{"formula": "CaOsFeO6", "sg": "P-31m", "case": "on the lattice of BaOsFeO6", "xc": "GGA-PBEsol", "mean distance to the nearest neighbour [Å]": 1.955, "mean distance from the Ca site to its 6 nearest neighbours [Å]": 2.665}
{"formula": "HoIr₃Cu₂", "sg": "P6/mmm", "case": "on the lattice of HoCo3Cu2", "xc": "GGA-PBEsol", "mean distance to the nearest neighbour [Å]": 2.482, "mean distance from the Ir site to its 8 nearest neighbours [Å]": 2.423}
{"formula": "Fe₇Al", "sg": "Fm3̄m", "case": "on the lattice of Ni7Al", "xc": "r2SCAN meta-GGA", "mean distance to the nearest neighbour [Å]": 2.477, "mean distance from the Fe site to its 12 nearest neighbours [Å]": 2.477}
{"formula": "Fe₂CoNi₅", "sg": "Pmmm", "case": "+2.4% uniaxial strain along [001], other dimensions held", "xc": "GGA-PBEsol", "mean distance to the nearest neighbour [Å]": 2.470, "shortest distance from Co to its first shell of neighbours [Å]": 2.467, "longest distance from Co to its first shell of neighbours [Å]": 2.497}
{"formula": "Hf₂VAl", "sg": "P4/mmm", "case": "on the lattice of Hf2VIn", "xc": "r2SCAN meta-GGA", "mean distance to the nearest neighbour [Å]": 2.922, "mean distance from the Al site to its 14 nearest neighbours [Å]": 3.163}
{"formula": "InGeP", "sg": "P6₃mc", "case": "-4.5% biaxial strain in the (11-20) plane, other dimensions held", "xc": "GGA-PBEsol", "mean distance to the nearest neighbour [Å]": 2.529, "shortest distance from In to its first shell of neighbours [Å]": 2.757, "longest distance from In to its first shell of neighbours [Å]": 2.982}
{"formula": "K2UO4", "sg": "I4/mmm", "case": "+3% biaxial strain in the (100) plane, other dimensions held", "xc": "r2SCAN meta-GGA", "mean distance to the nearest neighbour [Å]": 2.272, "shortest distance from O to its first shell of neighbours [Å]": 1.924, "longest distance from O to its first shell of neighbours [Å]": 2.235}
{"formula": "PbAl₂SnO₆", "sg": "P4/mmm", "case": "on the lattice of BaAl2SnO6", "xc": "r2SCAN meta-GGA", "mean distance to the nearest neighbour [Å]": 2.010, "mean distance from the Pb site to its 12 nearest neighbours [Å]": 2.765}
{"formula": "ZrNbGa", "sg": "I4/mmm", "case": "+3% uniaxial strain along [110], other dimensions held", "xc": "r2SCAN meta-GGA", "mean distance to the nearest neighbour [Å]": 2.777, "shortest distance from Nb to its first shell of neighbours [Å]": 2.726, "longest distance from Nb to its first shell of neighbours [Å]": 2.831}
{"formula": "AgInBi", "sg": "R3m", "case": "on the lattice of AgInSb", "xc": "r2SCAN meta-GGA", "mean distance to the nearest neighbour [Å]": 2.891, "mean distance from the Bi site to its 12 nearest neighbours [Å]": 3.318}
{"formula": "InMnVF₆", "sg": "P312", "case": "-3.6% uniaxial strain along [11-20], other dimensions held", "xc": "r2SCAN meta-GGA", "mean distance to the nearest neighbour [Å]": 2.037, "shortest distance from V to its first shell of neighbours [Å]": 1.929, "longest distance from V to its first shell of neighbours [Å]": 1.956}
{"formula": "Ir2NiCu2Al5", "sg": "Cm", "case": "on the lattice of Co2NiCu2Al5", "xc": "r2SCAN meta-GGA", "mean distance to the nearest neighbour [Å]": 2.383, "mean distance from the Ir site to its first shell of neighbours [Å]": 2.579}